r2SCAN predicts that a (110)-oriented surface of tetragonal Ta₈Zn [I4/mmm] (13.6 Å thick layer) has a surface energy of 2.73 J m-2.
PET-OMat-S (machine-learned potential) predicts that a (112̄0)-oriented surface of hexagonal CoNi₅ [P6̄m2] (4.9 Å thick layer) has a surface energy of 2.45 J m-2.
HSE06 gives the (110) surface of AuAlS2 [P2/c] (6.3 Å film) a surface energy of 0.23 J m-2.
PET-OMat-S (machine-learned potential) gives a (110)-oriented surface of tetragonal VMn₅Ga₄ [P4/mmm] (8.0 Å thick layer) a surface energy of 1.41 J m-2.
r2SCAN predicts that a (110)-oriented surface of tetragonal Ag₄Zn₅Al [P4/mmm] (5.9 Å thick layer) has a surface energy of 1.05 J m-2.
r2SCAN predicts that the (111) surface of Li2PtH6 [Fm-3m] (7.6 Å film) has a surface energy of 0.18 J m-2.
PET-OMat-S (machine-learned potential) predicts that a (110)-oriented surface of monoclinic MgMnF₄ [C2/c] (9.2 Å thick layer) has a surface energy of 0.54 J m-2.
vdW-DF-cx gives a (101̄0)-oriented surface of hexagonal Ca₃Bi₂Sb [P6₃/mcm] (7.2 Å thick layer) (remark: doubtful: it includes the strain energy of another functional's geometry) a surface energy of 0.77 J m-2.
r2SCAN gives the (100) surface of MoAl [P4/nmm] (8.0 Å film) a surface energy of 2.73 J m-2.
r2SCAN+SOC gives a (112̄0)-oriented surface of trigonal HgSbAs [P3m1] (15.8 Å thick layer) (remark: doubtful: it includes the strain energy of another functional's geometry) a surface energy of 0.20 J m-2.
PBEsol gives a (110)-oriented surface of tetragonal TaMoO₄ [I4₁md] (7.3 Å thick layer) a surface energy of 1.40 J m-2.
r2SCAN+D3(BJ) gives a (100)-oriented surface of tetragonal ScPd₅Ag₂ [I4/mmm] (4.0 Å thick layer) a surface energy of 1.91 J m-2.
vdW-DF-cx predicts that a (110)-oriented surface of orthorhombic HfTiSe₄ [Imma] (12.9 Å thick layer) (remark: doubtful: it includes the strain energy of another functional's geometry) has a surface energy of 0.63 J m-2.
LDA gives the (11-20) surface of MgSc2O [R3m] (9.6 Å film) (remark: doubtful: it includes the strain energy of another functional's geometry) a surface energy of 1.33 J m-2.
MACE-MPA-0 (machine-learned potential) predicts that a (101̄0)-oriented surface of rhombohedral Pd₂Te₃ [R3̄] (8.1 Å thick layer) has a surface energy of 0.43 J m-2.
r2SCAN predicts that a (010)-oriented surface of orthorhombic W₃Ag [Immm] (8.8 Å thick layer) has a surface energy of 2.60 J m-2.
HISS gives a (101̄0)-oriented surface of trigonal Ti₆N₂O [P3̄1m] (4.5 Å thick layer) (remark: doubtful: it includes the strain energy of another functional's geometry) a surface energy of 2.93 J m-2.
LDA predicts that a (110)-oriented surface of cubic K₂MnH₆ [Fm3̄m] (11.4 Å thick layer) (remark: doubtful: it includes the strain energy of another functional's geometry) has a surface energy of 0.24 J m-2.
MS-B86bl gives a (010)-oriented surface of monoclinic K₂ThAu₂Te₄ [C2/m] (9.1 Å thick layer) (remark: doubtful: it includes the strain energy of another functional's geometry) a surface energy of 0.45 J m-2.
MACE-MPA-0 (machine-learned potential) gives a (111)-oriented surface of Cu3Au-type MnPd₃ (6.7 Å thick layer) a surface energy of 1.38 J m-2.
PET-OMAD-S (machine-learned potential) gives a (100)-oriented surface of monoclinic V₅Mo₇ [C2/m] (12.9 Å thick layer) a surface energy of 2.94 J m-2.
BLYP predicts that the (10-10) surface of Sr3AuIn3Ge2 [P-62m] (6.5 Å film) (remark: doubtful: it includes the strain energy of another functional's geometry) has a surface energy of 0.53 J m-2.
PET-OMat-S (machine-learned potential) gives the (100) surface of Na2InGaSe4 [I-4] (16.8 Å film) a surface energy of 0.36 J m-2.
HSE06 gives the (010) surface of Ba2SrReO6 [C2/m] (8.9 Å film) (remark: doubtful: it includes the strain energy of another functional's geometry) a surface energy of 0.80 J m-2.